Simulation summary

## SrAuBi [P63mc], (11-20) surface, 7.2 Å film
PBEsol results
remark: doubtful: the gap is so narrow that the bands may be crossed or inverted
calculated energy band gap: 0.05 eV